Calculated properties

r2SCAN predicts that rhombohedral Sr3YIrO6 (R-3c, rhombohedral) has an isotropic average of the static dielectric tensor of 13.3, an average polar phonon energy of 50 meV and a mean phonon energy of 36 meV. HSE06 + SOC predicts that mobile holes (h⁺) in rhombohedral Zn3InAlSe6 (R3, rhombohedral) has a thermopower at 600 K for a doping level of 1e+18 cm⁻³ of 593 μV K⁻¹, a thermopower at 600 K for a doping level of 1e+19 cm⁻³ of 397 μV K⁻¹, a thermopower at 600 K for a doping level of 1e+20 cm⁻³ of 213 μV K⁻¹ and a thermopower at 600 K for a doping level of 1e+21 cm⁻³ of 84 μV K⁻¹. r2SCAN gives monoclinic Zn(IO3)2 (P21, monoclinic) (for T = 600 K) a phonon thermal conductivity along the a axis of 1.2 W/(m·K), a phonon thermal conductivity along b of 0.75 W/(m·K) and a c-axis phonon thermal conductivity k_ph of 1.2 W/(m·K). HSE06 + SOC gives mobile holes (h⁺) in monoclinic TeSe2 (C2, monoclinic) a thermopower at 900 K for a doping level of 1e+18 cm⁻³ of 672 μV K⁻¹, a thermopower at 900 K for a doping level of 1e+19 cm⁻³ of 492 μV K⁻¹, a thermopower at 900 K for a doping level of 1e+20 cm⁻³ of 297 μV K⁻¹ and a thermopower at 900 K for a doping level of 1e+21 cm⁻³ of 118 μV K⁻¹. HSE06 + SOC predicts that electrons in La3InO6 (Cmc21) has a thermopower at 300 K for a doping level of 1e+18 cm⁻³ of -414 μV K⁻¹, a thermopower at 300 K for a doping level of 1e+19 cm⁻³ of -223 μV K⁻¹ and a thermopower at 300 K for a doping level of 1e+20 cm⁻³ of -75 μV K⁻¹. r²SCAN + SOC predicts that negative charge carriers (e⁻) in triclinic C6H12CaO14P2 (P-1, triclinic) has a peak thermoelectric power factor per relaxation time at 300 K of 6.3 ×10¹⁰ W/(m K² s), a peak thermoelectric power factor per relaxation time at 600 K of 9.7 ×10¹⁰ W/(m K² s) and a peak thermoelectric power factor per relaxation time at 900 K of 10 ×10¹⁰ W/(m K² s). r2SCAN gives La2Zr2O5S2 (I4/mmm) (at 300 K) a phonon frequency below which 50% of the heat is carried of 62 cm-1 and a phonon frequency below which 90% of the heat is carried of 226 cm-1. r2SCAN gives tetragonal LaCoSi3 (I4mm, tetragonal) a phonon free energy F_ph(50 K) of 42 meV/atom, a phonon free energy F_ph(100 K) of 40 meV/atom, a phonon free energy F_ph(200 K) of 28 meV/atom, a phonon free energy F_ph(298 K) of 5 meV/atom, a phonon free energy F_ph(600 K) of -105 meV/atom and a phonon free energy F_ph(1000 K) of -310 meV/atom.